r2SCAN meta-GGA gives an O atom (bonded to 4 Ga; 2.65 Å from the defect) at interstitial H (charge -1; as H on metal; nearest metals Ga at 1.5 Å, Ga at 2.7 Å, Ga at 2.9 Å, Ga at 3.1 Å and Ga at 3.4 Å) in glassy Ga$_{2}$O$_{3}$ (remark: such values missed their lab check; a learned potential made the glass; usually not the lowest form at this charge) a quadrupole coupling C_Q of ¹⁷O of 1.61 MHz and a field-gradient asymmetry η of 0.57.
PBEsol ΔSCF on r2SCAN+rVV10 geometries predicts that a surface Mo atom (bonded to 10 Mo, and to As of the adsorbate; level with the adsorbate-free surface's top heavy atom; one of 2 alike) beside reacted AsH3 (split into As (on Mo) and 3 × H (on Mo)) on clean Mo(110) (coverage 0.89 per nm²) (remark: its lab check passed, but had no case like this; other products may be lower) has a core-level Mo 3d5/2 binding energy (from the Fermi level, calibrated to one measured line) of 227.72 eV and a core-level Mo 3d5/2 binding-energy shift (relative to the substrate's own line) of -0.18 eV.
HISS predicts that an O vacancy with added NH near the interface of amorphous Al2O3 on amorphous InGaZnO4 (2.4 Å into the amorphous InGaZnO4 from interface 1) (remark: one site in one model; a nearby site is lower; a lower state of another sort isn't counted; a lower structure may be missing; not checked against measurements) has a binding energy (positive if bound) relative to a free NH radical (charge +2 before and after) of 1.82 eV, a binding energy (positive if bound) relative to a free NH radical (Fermi level at the VBM of amorphous InGaZnO4) of 1.82 eV and a binding energy (positive if bound) relative to a free NH radical (Fermi level at mid-gap of amorphous InGaZnO4) of 2.21 eV.
rev-vdW-DF2 predicts that the reaction Ta(N(CH3)2)(NH2)* → Ta(N(CH3)2)(NH)* + H* on N-terminated ε-TaN(10-11) has a N-H distance in the transition state (breaking bond) of 1.42 Å, a magnitude of the transition state's imaginary frequency (rigid slab) of 1318 cm-1, a net Bader charge on the adsorbate in the transition state of 0.16 e and a zero-point correction to the forward barrier of -0.19 eV.
r2SCAN meta-GGA predicts that a C atom occupying a Si lattice site in beta-N$_{4}$Si$_{3}$ (charge +1, Cs symmetry, local vibrational mode: the highest of 2, mainly a stretch of N-C) has an isotope shift of the harmonic wavenumber (¹³C in place of ¹²C at the defect's C) of -30.1 cm-1 and an isotope shift of the harmonic wavenumber (¹⁵N in place of ¹⁴N at an N 1.38 Å from the defect's C) of -9.1 cm-1.
GGA-PBEsol gives polar o-HfO$_{2}$ with 3.12% of the cations replaced by Ca and 1.56% of the O sites left vacant as compensation ((001) film at -2% biaxial strain, one quasi-random Hf31CaO63 cell, uniform polarization reversal through the tetragonal structure) (remark: the same calculation in r2SCAN+rVV10 missed its lab check; real films switch at far lower fields) an intrinsic coercive field from the path's steepest slope (forward) of 14.1 MV/cm and an intrinsic coercive field from the path's steepest slope (backward) of 11.7 MV/cm.
LAK on r2SCAN geometries predicts that a Ga atom (bonded to 4 O; 2.52 Å from the defect) at interstitial H (charge -1; as a hydroxyl; nearest metals Ga at 2.5 Å, In at 2.5 Å, Ga at 2.5 Å, Ga at 2.8 Å and In at 2.9 Å) in amorphous indium gallium oxide with an atomic In:Ga ratio of 1:5 (remark: such values missed their lab check; a learned potential made the glass; metals trap two of the electrons, and in HSE06 such forms are almost never as stable as charge +1) has a quadrupole coupling C_Q of ⁷¹Ga of 3.8 MHz.
rev-vdW-DF2 gives CH$_{2}$OH adsorbed on the Ni/Si termination of NiSi(111) a net Bader charge on the adsorbate of -0.69 e, a work function change on adsorption (one adsorbate per 1.16 nm²) of -0.43 eV and a highest harmonic wavenumber of the adsorbate of 3341 cm-1.
ωB97M-V//ωB97X-D3(BJ) gives the gas-phase ion-pair formation e⁻ + AlMe(OiPr) → Al(OiPr)⁺ + CH3⁻ + e⁻ (remark: not checked against measurements) a thermochemical threshold energy at 0 K of 9.85 eV.
GGA-PBEsol predicts that Rh$_{5}$Si$_{3}$ in Pbam, orthorhombic (r2SCAN structure, axes c < a < b) has a ballistic conductance per area (across the (001) plane) of 0.439 ×10¹⁵ S/m², a ballistic conductance per area (across the (100) plane) of 0.436 ×10¹⁵ S/m², a ballistic conductance per area (across the (010) plane) of 0.318 ×10¹⁵ S/m², a ballistic conductance per area (across the (110) plane) of 0.407 ×10¹⁵ S/m², a ballistic conductance per area (across the (101) plane) of 0.433 ×10¹⁵ S/m² and a ballistic conductance per area (across the (011) plane) of 0.430 ×10¹⁵ S/m².
RPBE//rev-vdW-DF2 predicts that the decomposition of the BH adsorbate to B and H adatoms on ruthenium (0001) (remark: not checked against measurements) has a reaction energy (each species adsorbed separately) of 0.02 eV.
transition-state theory on rev-vdW-DF2//r2SCAN+rVV10 predicts that tricarbonyl(trimethylenemethane)ruthenium adsorbed on a full inhibitor layer of aniline (bound by aniline + OH* → C6H6N* + H2O; 2.3 per nm²), less one molecule per cell, on hydroxylated monoclinic ZrO2(-111), with 4.5 bridging OH per nm² (1.33 nm² cell) (remark: not checked against measurements; with estimated vibrations) has a Arrhenius activation energy of molecular desorption (250 °C) of 0.76 eV, a log10 of the rate constant of molecular desorption in s⁻¹ (150 °C) of 7.9, a log10 of the rate constant of molecular desorption in s⁻¹ (250 °C) of 9.6 and a log10 of the rate constant of molecular desorption in s⁻¹ (350 °C) of 10.8.
r2SCAN+rVV10 predicts that the reaction P-O + HF → P-F + H-O of one molecule with one P-O bond in borophosphosilicate glass with a 3:2:14 molar ratio of boron to phosphorus to silicon (model composition Si$_{28}$B$_{6}$P$_{4}$O$_{75}$) (lowest found in a search over such bonds) (remark: this method missed its lab check on reaction energies; the glass is a bond-switching model) has a reaction energy (from the free gas and the empty glass, negative if favourable) of -0.76 eV.
r2SCAN meta-GGA predicts that an O atom (bonded to 2 Ga and 2 Zn; 3.80 Å from the defect) at an O vacancy holding one H (charge -1; as H on metal; the missing O was bonded to 1 Ga and 2 Zn; nearest metals Zn at 2.0 Å, Zn at 2.0 Å, Ga at 2.1 Å, In at 2.6 Å and Ga at 3.3 Å) in amorphous mixed oxide of indium, gallium and zinc in the atomic proportions 5:1:3 (remark: such values missed their lab check; a learned potential made the glass; metals trap two of the electrons, and in HSE06 such forms are almost never as stable as charge +1) has a quadrupole coupling C_Q of ¹⁷O of 3.33 MHz and a field-gradient asymmetry η of 0.81.
rev-vdW-DF2//r2SCAN+rVV10 predicts that Si(OEt)4 adsorbed on bare amorphous InGaZnO4 (coverage 0.86 per nm², reacted: split into SiC6H15O3 (on O and Zn) and C2H5O (on Zn), 1 Si-O bond opened) (remark: not checked against measurements; one small patch, and a learned potential made the glass; other products may be lower) has a reactive adsorption energy from the gas (negative if exothermic) of -2.52 eV.
HSE06 hybrid DFT predicts that a native O interstitial paired with a native O interstitial in α-Al$_{2}$O$_{3}$ in R$\bar{3}$c, rhombohedral (charge +1, spin 1/2, about C1 symmetry, nucleus: O with 1 O at 1.39 Å and 2 Al at 1.79 to 1.84 Å, part of the defect, 3.36 Å from the atom with the most spin) has a principal ¹⁷O hyperfine value (smallest in size) of 1.05 MHz, a principal ¹⁷O hyperfine value (middle in size) of 3.42 MHz, a principal ¹⁷O hyperfine value (largest in size) of -5.95 MHz and a core-polarization part of the isotropic ¹⁷O hyperfine coupling of 0.91 MHz.
r2SCAN meta-GGA gives an O atom (bonded to 4 Zn; 3.74 Å from the defect) at an O vacancy holding two H (charge +2; as one H on metal and a hydroxyl; the missing O was bonded to 3 In and 1 Zn; nearest metals Zn at 1.9 Å, In at 2.2 Å, In at 2.2 Å, In at 2.7 Å and Zn at 3.3 Å) in amorphous indium zinc oxide with an atomic In:Zn ratio of 1:1 (remark: not checked against measurements; a learned potential made the glass; the structure isn't a minimum in HSE06; without the cell's charged background, about 0.2 eV higher per unit of positive charge; with the core hole its sign may differ) an initial-state O 1s binding-energy shift (relative to its element's mean in the defect-free film) of 0.32 eV and an initial-state O 1s binding-energy shift (relative to the same atom without the defect) of 0.00 eV.
rev-vdW-DF2 predicts that *WO$_{2}$F → *WOF + *O on t-WSi$_{2}$(112) (tetragonal phase, Si-terminated) (remark: the saddle has no imaginary mode on a rigid slab; the surface itself rearranges; the barrier may be too low, as DFT didn't follow the whole path) has a W-O distance in the transition state (breaking bond) of 3.39 Å, a net Bader charge on the adsorbate in the transition state of -2.20 e and a zero-point correction to the forward barrier of -0.02 eV.
TASK on r2SCAN geometries gives hexagonal ZnO (P63mc) with Y substituting for 2.78% of the Zn atoms (1.2×10²¹ cm⁻³) (periodic array of neutral dopants, at the undoped r2SCAN lattice, no spin-orbit coupling) (remark: the same calculation in HSE06 missed its lab check) an optical effective mass along c (undoped host with as many electrons in rigid bands) of 0.447 m_e and an optical effective mass perpendicular to c (undoped host with as many electrons in rigid bands) of 0.467 m_e.
r2SCAN meta-GGA predicts that near-interfacial V_O in an amorphous HfO$_{2}$/InGaZnO$_{4}$ bilayer, both layers amorphous (2.4 Å into the amorphous InGaZnO4 from interface 1, at a site bonded to 1 Ga + 2 In + 1 Zn) (remark: one site in one model; one charge is only metastable; includes a wider rearrangement of the stack; not converged with the cell's size; a lower structure may be missing; the same calculation in HSE06 missed its lab check) has a transition level above valence band of amorphous InGaZnO4 (+2/+1) of 2.54 eV.
LC-ωPBE-D3(BJ)/SMD//B3LYP-D4 gives the aqueous-phase reaction between Cl$_{2}$ and Si(OH)(SiH$_{3}$)$_{3}$ forming SiCl(OH)(SiH$_{3}$)$_{2}$ and SiH$_{3}$Cl (undissociated molecules at 1 mol/L in pure water, no explicit solvent) (remark: checked against only a few measurements) a Gibbs energy of reaction at 25 °C of -372.2 kJ/mol.
r2SCAN+rVV10//rev-vdW-DF2 gives PFO(ads) → PO(ads) + F(ads) on the Ir(111) surface (remark: not checked against measurements) a reaction energy (each species adsorbed separately) of 0.67 eV.
ωB97M-V/SMD//B3LYP-D4 gives aqueous Si–N hydrolysis of the Si(OH)$_{3}$-NH$_{2}$ cluster model of SiN_x with water as the attacking species (6 further explicit waters, in pure water, associative path) (remark: this method missed its lab check; ωB97M-V's Si-N barriers are far below those from measured etch rates) a Gibbs energy barrier at 25 °C (largest rise from the reactants or any minimum reached first) of 49.6 kJ/mol and a log10 of the Eyring rate per bond in s⁻¹ (25 °C, in pure water) of 4.1.
transition-state theory on rev-vdW-DF2//r2SCAN+rVV10 gives the reaction SiH2Cl2(g) → SiHCl2* + H* (dissociative adsorption) at the two atoms of one dimer (bare Si and bare Si) on clean dimer-reconstructed Si(001)-2×1, four dimers per supercell (1.18 nm² cell) (remark: r2SCAN+rVV10 missed its lab check on barriers; a barrierless path may exist) a log10 of the rate constant of crossing the barrier in s⁻¹ (from the adsorbed state, 800 °C) of 10.8 and a log10 of the rate constant of crossing the barrier in s⁻¹ (from the adsorbed state, 1000 °C) of 11.0.
harmonic transition-state theory on RPBE//rev-vdW-DF2 gives CH$_{3}$CH$_{2}$O(ads) → CH$_{3}$CHO(ads) + H(ads) on the Cu(111) surface a log10 of the forward rate constant in s⁻¹ (200 °C) of 2.8, a log10 of the forward rate constant in s⁻¹ (300 °C) of 4.7, a log10 of the forward rate constant in s⁻¹ (400 °C) of 6.1 and a log10 of the backward rate constant in s⁻¹ (300 °C, per site at unit coverages) of 5.2.
r2SCAN with spin–orbit coupling + Boltzmann transport predicts that YCo2B2 in I4/mmm (remark: the same calculation in r2SCAN missed its lab check) has a phonon-limited resistivity at 295 K (along a) of 14.6 μΩ cm, a phonon-limited resistivity at 295 K (along c) of 9.42 μΩ cm and a phonon-limited resistivity at 295 K (averaged over directions) of 12.3 μΩ cm.
r2SCAN+rVV10 predicts that TiO$_{2}$ in the rutile structure ((111) film at -0.5% biaxial strain, space group C2/m) (remark: not checked against measurements) has a strain energy relative to the stress-free cell of 2.1 meV per formula unit and a mean in-plane stress (positive if tensile) of -2.3 GPa.
a collision-limit estimate on r2SCAN-D4//PBE0-D3(BJ) with Lindemann falloff gives the gas-phase reaction Al(N(CH3)2)2(Me-amd) → Al(N(CH3)2)(Me-amd) + N(CH3)2 (Me-amd: N,N'-dimethylacetamidinate) (remark: not checked against measurements) a log10 of an upper bound on the rate constant in s⁻¹ (300 °C, in 100 Pa of N2) of -12.5.
GGA-PBEsol predicts that wurtzite AlN with Y on 25% of the cation sites, with the dopants filling whole columns along c (stress-free, Al36Y12N48 cell, single domain) (remark: not checked against measurements) has an elastic constant C11 of 263 GPa, an elastic constant C12 of 134 GPa, an elastic constant C13 of 106 GPa, an elastic constant C33 of 259 GPa and an elastic constant C44 of 83 GPa.
r2SCAN on r2SCAN+rVV10 geometries predicts that fluorinated monoclinic HfO2(-111), with 18.3 F per nm² (remark: the surface is metastable, as it has a lower form) has an electronic dielectric constant (in the middle of a thin slab, along its normal) of 4.4.
scalar-relativistic r2SCAN predicts that a free pair of neutral neon and chromium atoms (lowest electronic state found, the interaction energy over the bare nuclei's repulsion) (remark: not checked against measurements) has a screening function (0.4 Å apart) of 0.117, a screening function (0.45 Å apart) of 0.0929, a screening function (0.5 Å apart) of 0.0739, a screening function (0.6 Å apart) of 0.0483, a screening function (0.7 Å apart) of 0.0335 and a screening function (0.8 Å apart) of 0.0246.
GGA-PBEsol gives Ca/Ti co-substituted wurtzite GaN with cation-site fractions of 16.7% Ca and 16.7% Ti ((0001) film at -2% biaxial strain, one quasi-random Ga32Ca8Ti8N48 cell) (remark: not checked against measurements) a lattice constant a of 3.234 Å and a lattice constant c of 5.342 Å.